First-principles data

Cu in place of one Ru atom in the top plane of the Ru(10-10) surface | BEEF-vdW on rescaled rev-vdW-DF2 geometries (remark: the same calculation in rev-vdW-DF2 missed its lab check on pure metals) | energy to replace one ruthenium atom with copper using the elemental solids as reservoirs: -0.23 eV | energy of the impurity at this site relative to the same kind of site 4.6 Å deep (negative means more stable here): -1.05 eV
Ag substituting for one Co atom at a depth of 0.2 Å in Al/Co-terminated CoAl(110) | r²SCAN+rVV10 on rescaled rev-vdW-DF2 geometries (remark: the same calculation in rev-vdW-DF2 missed its lab check on pure metals; the slab may have a lower magnetic state) | E_sub (Ag from Ag(s), Co to FM Co(s)): 0.00 eV | energy of the impurity at this site relative to the same kind of site 4.1 Å deep (negative means more stable here): -2.12 eV
single Ge_Si defect 1.9 Å beneath the Si-terminated TaSi2(10-12) surface | r²SCAN+rVV10 on rescaled rev-vdW-DF2 geometries (remark: the same calculation in rev-vdW-DF2 missed its lab check on pure metals) | energy to replace one silicon atom with germanium using the elemental solids as reservoirs: 0.54 eV | energy of the impurity at this site relative to the same kind of site 4.2 Å deep (negative means more stable here): 0.08 eV
W(100) with one W atom 4.6 Å below the surface replaced by Mo | r²SCAN+rVV10 on rescaled rev-vdW-DF2 geometries (remark: the same calculation in rev-vdW-DF2 missed its lab check on pure metals) | energy to replace one tungsten atom with molybdenum using the elemental solids as reservoirs: -0.04 eV
Hf in place of one Si atom in the top plane of the Si-terminated MnP-type RhSi(011) surface, axes b < a < c | r²SCAN+rVV10 on rescaled rev-vdW-DF2 geometries (remark: the same calculation in rev-vdW-DF2 missed its lab check on pure metals) | energy to replace one silicon atom with hafnium using the elemental solids as reservoirs: 0.43 eV
one tungsten atom incorporated on the tantalum sublattice of Al3Ta at 1.3 Å below the aluminum-terminated (110) face | rev-vdW-DF2 (remark: this method missed its lab check on pure metals) | energy to replace one tantalum atom with tungsten using the elemental solids as reservoirs: 0.68 eV | energy of the impurity at this site relative to the same kind of site 4.0 Å deep (negative means more stable here): 0.08 eV
Cu(110) with one Cu atom 1.2 Å below the surface replaced by P, structural relaxation displaces phosphorus from the site | BEEF-vdW on rescaled rev-vdW-DF2 geometries (remark: the same calculation in rev-vdW-DF2 missed its lab check on pure metals) | reaction energy of P-for-Cu substitution by PH3 gas, with 3/2 H2(g) and solid Cu as by-products: -0.29 eV | energy of the impurity at this site relative to the same kind of site 3.7 Å deep (negative means more stable here): -0.38 eV
Rh(110) with one Rh atom 1.2 Å below the surface replaced by P, structural relaxation displaces phosphorus from the site | RPBE on rescaled rev-vdW-DF2 geometries (remark: the same calculation in rev-vdW-DF2 missed its lab check on pure metals) | reaction energy of P-for-Rh substitution by PH3 gas, with 3/2 H2(g) and solid Rh as by-products: -1.42 eV | energy of the impurity at this site relative to the same kind of site 5.2 Å deep (negative means more stable here): -1.31 eV
Pd(100) with one Pd atom 1.9 Å below the surface replaced by Ta | RPBE on rescaled rev-vdW-DF2 geometries (remark: the same calculation in rev-vdW-DF2 missed its lab check on pure metals) | energy to replace one palladium atom with tantalum using the elemental solids as reservoirs: -3.23 eV | energy of the impurity at this site relative to the same kind of site 3.9 Å deep (negative means more stable here): -0.22 eV
B on Ta's site in amorphous TaN, mean over sites | r2SCAN (remark: not checked against measurements; a learned potential made the glass) | E_sub (vs. bulk B and bulk Ta): 1.68 eV
one germanium atom incorporated on the niobium sublattice of NbSi2 at 0.7 Å below the silicon-terminated (10-12) face, structural relaxation displaces germanium from the site | r²SCAN+rVV10 on rescaled rev-vdW-DF2 geometries (remark: the same calculation in rev-vdW-DF2 missed its lab check on pure metals; a host atom moved far off its site) | energy to replace one niobium atom with germanium using the elemental solids as reservoirs: 2.15 eV | energy of the impurity at this site relative to the same kind of site 4.1 Å deep (negative means more stable here): -2.63 eV
Br in place of one Ru atom 1.3 Å below the Al-terminated RuAl(100) surface | RPBE on rescaled rev-vdW-DF2 geometries (remark: the same calculation in rev-vdW-DF2 missed its lab check on pure metals; metastable, as the impurity lies over 1 eV lower away from the site) | ΔE for host + HBr(g) → host with Br replacing one Ru + ½ H2(g) + Ru(s): 4.73 eV | energy of the impurity at this site relative to the same kind of site 4.3 Å deep (negative means more stable here): 0.62 eV
P-doped stepped Mo(321) (one substitutional dopant in the top plane) | r²SCAN+rVV10 on rescaled rev-vdW-DF2 geometries (remark: the same calculation in rev-vdW-DF2 missed its lab check on pure metals) | reaction energy of P-for-Mo substitution by PH3 gas, with 3/2 H2(g) and solid Mo as by-products: -2.95 eV | energy of the impurity at this site relative to the same kind of site 4.0 Å deep (negative means more stable here): -3.04 eV
Br in place of one Si atom 4.4 Å below the Si-terminated tetragonal MoSi2(112) surface | BEEF-vdW on rescaled rev-vdW-DF2 geometries (remark: the same calculation in rev-vdW-DF2 missed its lab check on pure metals) | ΔE for host + HBr(g) → host with Br replacing one Si + ½ H2(g) + Si(s): 4.02 eV
single Sb_Si defect 1.4 Å beneath the Si-terminated NiSi2(111) surface | BEEF-vdW on rescaled rev-vdW-DF2 geometries (remark: the same calculation in rev-vdW-DF2 missed its lab check on pure metals; metastable, as the impurity lies lower away from the site) | reaction energy of Sb-for-Si substitution by SbH3 gas, with 3/2 H2(g) and solid Si as by-products: 0.48 eV | energy of the impurity at this site relative to the same kind of site 4.6 Å deep (negative means more stable here): 0.07 eV
one hafnium atom incorporated at the ruthenium lattice site 4.2 Å below the ruthenium/silicon-terminated (110) surface of RuSi with the CsCl-type structure | rev-vdW-DF2 (remark: this method missed its lab check on pure metals) | energy to replace one ruthenium atom with hafnium using the elemental solids as reservoirs: 1.58 eV
Mo on Zr's site in amorphous Zr41Si11N48, mean over sites | RPBE on r²SCAN geometries (remark: not checked against measurements; a learned potential made the glass) | E_sub (vs. bulk Mo and bulk Zr): 2.72 eV
Zn in place of one Si atom in the top plane of the Si-terminated C54-TiSi2(111) surface, axes a < b < c | rev-vdW-DF2 (remark: this method missed its lab check on pure metals; the clean surface is partly reconstructed) | energy to replace one silicon atom with zinc using the elemental solids as reservoirs: 0.42 eV | energy of the impurity at this site relative to the same kind of site 4.4 Å deep (negative means more stable here): -0.47 eV
NiSi(111) slab with one Pt atom substituted at the Ni site 0.5 Å below its Ni/Si-terminated surface, unit cell with b < a < c | RPBE on rescaled rev-vdW-DF2 geometries (remark: the same calculation in rev-vdW-DF2 missed its lab check on pure metals) | E_sub (Pt from Pt(s), Ni to FM Ni(s)): -0.60 eV | energy of the impurity at this site relative to the same kind of site 4.0 Å deep (negative means more stable here): -0.34 eV
one platinum atom incorporated on the nickel sublattice of NiAl at 1.4 Å below the aluminum-terminated (100) face | BEEF-vdW on rescaled rev-vdW-DF2 geometries (remark: the same calculation in rev-vdW-DF2 missed its lab check on pure metals; the clean slab may be magnetic) | E_sub (Pt from Pt(s), Ni to FM Ni(s)): -0.57 eV
W substituting for Mo in amorphous MoN, site-averaged | PBEsol on r²SCAN geometries (remark: not checked against measurements; a learned potential made the glass) | E_sub (vs. bulk W and bulk Mo): 0.25 eV
F substituting for one Si atom at a depth of 0.6 Å in Co/Si-terminated CoSi(100), structural relaxation displaces fluorine from the site | BEEF-vdW on rescaled rev-vdW-DF2 geometries (remark: the same calculation in rev-vdW-DF2 missed its lab check on pure metals; the clean slab may be magnetic; metastable, as the impurity lies lower away from the site) | ΔE for host + HF(g) → host with F replacing one Si + ½ H2(g) + Si(s): 1.86 eV
Sn on Ti's site in amorphous TiN, mean over sites | r2SCAN (remark: not checked against measurements; a learned potential made the glass) | E_sub (vs. bulk Sn and bulk Ti): 4.88 eV
Ga in place of one Pt atom 1.0 Å below the Si-terminated PtSi(011) surface, axes b < a < c, Ga relaxes off the site | BEEF-vdW on rescaled rev-vdW-DF2 geometries (remark: the same calculation in rev-vdW-DF2 missed its lab check on pure metals) | reaction energy of Ga-for-Pt substitution by GaH3 gas, with 3/2 H2(g) and solid Pt as by-products: 0.00 eV | energy of the impurity at this site relative to the same kind of site 4.0 Å deep (negative means more stable here): -1.15 eV
H substituting for one Al atom in the top layer of Al/Ir-terminated IrAl(110), H sits at the side of the vacancy, whose formation is included | r²SCAN+rVV10 on rescaled rev-vdW-DF2 geometries (remark: the same calculation in rev-vdW-DF2 missed its lab check on pure metals) | substitution energy (H taken from gaseous ½ H2, Al returned to solid Al): 2.89 eV | energy of the impurity at this site relative to the same kind of site 4.4 Å deep (negative means more stable here): -0.04 eV
O in place of one Ni atom in the top plane of the ferromagnetic Ni(111) surface, structural relaxation displaces oxygen from the site | rev-vdW-DF2 (remark: this method missed its lab check on pure metals; metastable, as the impurity lies lower away from the site) | substitutional incorporation energy of O from H2O gas, with H2 released and the displaced Ni placed in ferromagnetic solid Ni: 1.29 eV | energy of the impurity at this site relative to the same kind of site 4.0 Å deep (negative means more stable here): -1.72 eV
Si-terminated Mo3Si(110) slab with one Mo atom substituted for Si in its uppermost atomic plane | RPBE on rescaled rev-vdW-DF2 geometries (remark: the same calculation in rev-vdW-DF2 missed its lab check on pure metals) | energy to replace one silicon atom with molybdenum using the elemental solids as reservoirs: 2.61 eV | energy of the impurity at this site relative to the same kind of site 3.2 Å deep (negative means more stable here): 0.53 eV
Al-terminated Al3Ti(110) slab with one C atom substituted for Al in its uppermost atomic plane, structural relaxation displaces carbon from the site | rev-vdW-DF2 (remark: this method missed its lab check on pure metals) | reaction energy for C substitution on the Al site, consuming CH4(g) and producing 2 H2(g) and Al(s): 2.96 eV | energy of the impurity at this site relative to the same kind of site 5.4 Å deep (negative means more stable here): -0.41 eV
Mg in place of one Al atom in the top plane of the Al-terminated θ-CuAl2(001) surface | rev-vdW-DF2 (remark: this method missed its lab check on pure metals; run without spin, though it may be magnetic) | energy to replace one aluminum atom with magnesium using the elemental solids as reservoirs: -0.26 eV | energy of the impurity at this site relative to the same kind of site 4.7 Å deep (negative means more stable here): -0.30 eV
Mo substituting for Ta in amorphous TaN, site-averaged | PBEsol on r²SCAN geometries (remark: not checked against measurements; a learned potential made the glass) | E_sub (vs. bulk Mo and bulk Ta): 1.15 eV
Al-terminated γ-TiAl(110) with one Ti atom replaced by Sn at a depth of 1.3 Å, orientation given in four-atom-cell notation | BEEF-vdW on rescaled rev-vdW-DF2 geometries (remark: the same calculation in rev-vdW-DF2 missed its lab check on pure metals) | ΔE_sub for host + α-Sn(s) → Sn-substituted host + Ti(s): 0.16 eV | energy of the impurity at this site relative to the same kind of site 4.2 Å deep (negative means more stable here): -0.86 eV
single In-for-Ni substitution in the outermost atomic layer of the Ni-terminated (100) facet of δ-Ni2Si, b < a < c setting, In relaxes off-site | rev-vdW-DF2 (remark: this method missed its lab check on pure metals; the clean slab may be magnetic) | substitution energy of In for Ni (In referenced to gas-phase InH3 minus 3/2 H2, Ni to ferromagnetic bulk Ni): -2.40 eV